cubic In2O3, point defect As_{i}, in the growth that favours it most, with chemical potentials relative to the elements of 0 eV for As
functional: r²SCAN with HSE06 band edges
remark: a lower state may be missing; an unsure finite-size correction; not checked against measurements
defect formation energy of the +5 charge state for E_F at the valence band edge: -4.41 eV
defect formation energy of the +4 charge state for E_F at the valence band edge: -3.64 eV
defect formation energy of the +3 charge state for E_F at the valence band edge: -3.26 eV
energy of defect formation with the Fermi level at the gap centre: 0.65 eV

rutile (TiO2), point defect Ar_{i}, in the growth that favours it most, with chemical potentials relative to the elements of 0 eV for Ar
functional: r²SCAN with HSE06 band edges
remark: a lower state may be missing; not checked against measurements
defect formation energy of the +1 charge state for E_F at the valence band edge: 5.93 eV
defect formation energy of the 0 charge state for E_F at the valence band edge: 6.86 eV

alpha-SnO, point defect Sb_{Sn}, in the growth that favours it most, with chemical potentials relative to the elements of -0.02 eV for Sb and 0 eV for Sn
functional: r²SCAN+rVV10 with HSE06 band edges
remark: an unsure finite-size correction; not checked against measurements
defect formation energy of the +1 charge state for E_F at the valence band edge: 0.80 eV
energy of defect formation with the Fermi level at the gap centre: 0.94 eV

Dy2O3 (Ia-3, #206), point defect C_{i}, in the growth that favours it most, with chemical potentials relative to the elements of 0 eV for C
functional: r²SCAN with HSE06 band edges
remark: a lower state may be missing; an unsure finite-size correction; the guest's 4f shell is frozen; not checked against measurements
defect formation energy of the +4 charge state for E_F at the valence band edge: -5.75 eV

α-quartz SiO2 (P3221, #154), point defect Br_{O}, in the growth that favours it most, with chemical potentials relative to the elements of -1.15 eV for Br and -4.53 eV for O
functional: r²SCAN with HSE06 band edges
remark: not converged with the cell's size; not checked against measurements
defect formation energy of the +1 charge state for E_F at the valence band edge: -2.03 eV
defect formation energy of the 0 charge state for E_F at the valence band edge: 3.38 eV
defect formation energy of the -1 charge state for E_F at the valence band edge: 8.87 eV
energy of defect formation with the Fermi level at the gap centre: 1.87 eV

monoclinic HfO2, point defect C_{Hf}, in the growth that favours it most, with chemical potentials relative to the elements of -1.89 eV for C and -9.21 eV for Hf
functional: r²SCAN with HSE06 band edges
remark: an unsure finite-size correction; not checked against measurements
defect formation energy of the -4 charge state for E_F at the valence band edge: 20.07 eV

zinc-blende GaSb (F-43m), interstitial As, in the growth that favours it most, with chemical potentials relative to the elements of -0.46 eV for As
functional: r²SCAN+rVV10 with HSE06 band edges + a polaron self-interaction correction
remark: an unsure finite-size correction; a lower state may be missing; not checked against measurements
defect formation energy of the 0 charge state for E_F at the valence band edge: 3.31 eV

cubic Y2O3 (Ia-3, #206), point defect Na_{Y}, on the 8a site with 6 O neighbours at a mean 2.28 Å, in the growth that favours it most, with chemical potentials relative to the elements of -1.98 eV for Na and -8.04 eV for Y
functional: r²SCAN with HSE06 band edges + a polaron self-interaction correction
remark: not checked against measurements
defect formation energy of the -1 charge state for E_F at the valence band edge: 4.54 eV

β-Si3N4 (P63/m, #176), point defect Be_{Si}, in the growth that favours it most, with chemical potentials relative to the elements of -1.91 eV for Be and -1.6 eV for Si
functional: r²SCAN with HSE06 band edges
remark: not checked against measurements
defect formation energy of the 0 charge state for E_F at the valence band edge: 4.16 eV
defect formation energy of the -1 charge state for E_F at the valence band edge: 5.16 eV
defect formation energy of the -2 charge state for E_F at the valence band edge: 6.92 eV
energy of defect formation with the Fermi level at the gap centre: 1.15 eV

ZnO, point defect P_{i}, in the growth that favours it most, with chemical potentials relative to the elements of -0.73 eV for P
functional: r²SCAN with HSE06 band edges
remark: a lower state may be missing; not checked against measurements
defect formation energy of the +2 charge state for E_F at the valence band edge: 0.13 eV
defect formation energy of the +1 charge state for E_F at the valence band edge: 2.09 eV
defect formation energy of the 0 charge state for E_F at the valence band edge: 4.38 eV
defect formation energy of the -1 charge state for E_F at the valence band edge: 7.24 eV

ZnTe (F-43m), Ta on Zn's site, in the growth that favours it most, with chemical potentials relative to the elements of -0.09 eV for Ta and -0.43 eV for Zn
functional: r²SCAN+rVV10 with HSE06 band edges
remark: the defect may not keep this charge in a larger cell; not checked against measurements
defect formation energy of the +3 charge state for E_F at the valence band edge: 1.26 eV

cassiterite (SnO2), point defect N_{i}, in the growth that favours it most, with chemical potentials relative to the elements of -1.03 eV for N
functional: r²SCAN with HSE06 band edges
remark: a lower state may be missing; an unsure finite-size correction; not checked against measurements
defect formation energy of the +3 charge state for E_F at the valence band edge: 2.04 eV

Zn2SnO4 (P4122), interstitial Cl, in the growth that favours it most, with chemical potentials relative to the elements of -1.2 eV for Cl
functional: r²SCAN with HSE06 band edges
remark: a lower state may be missing; the defect may not keep this charge in a larger cell; not checked against measurements
defect formation energy of the +2 charge state for E_F at the valence band edge: 2.96 eV

zinc-blende AlAs (F-43m), Te on As's site, in the growth that favours it most, with chemical potentials relative to the elements of -0.95 eV for Te and -1.25 eV for As
functional: r²SCAN with HSE06 band edges
remark: not checked against measurements
defect formation energy of the +1 charge state for E_F at the valence band edge: -0.91 eV
defect formation energy of the -1 charge state for E_F at the valence band edge: 3.71 eV
energy of defect formation with the Fermi level at the gap centre: 0.14 eV

3R-MoS2 (R3m), interstitial Al, in the growth that favours it most, with chemical potentials relative to the elements of -1.21 eV for Al
functional: r²SCAN+rVV10 with HSE06 band edges + a hydrogenic model with r²SCAN's band mass
remark: a lower state may be missing; not checked against measurements
defect formation energy of the 0 charge state for E_F at the valence band edge: 3.10 eV

zinc-blende GeSi, point defect K_{Si}, in the growth that favours it most, with chemical potentials relative to the elements of -0.58 eV for K and 0 eV for Si
functional: r²SCAN with HSE06 band edges
remark: not converged with the cell's size; not checked against measurements
defect formation energy of the +1 charge state for E_F at the valence band edge: 4.11 eV
defect formation energy of the 0 charge state for E_F at the valence band edge: 4.51 eV
defect formation energy of the -1 charge state for E_F at the valence band edge: 5.26 eV
energy of defect formation with the Fermi level at the gap centre: 4.51 eV